Calculated properties

formula, space group, theory, remark, result
triclinic BaCrMoTe4, "P-1, no. 2", r²SCAN, the magnetic order is undecided, magnetic moment per atom 0.51 μ_B/atom
TiNbNi2, Pm, r²SCAN, -, V/N 13.6 Å³ per atom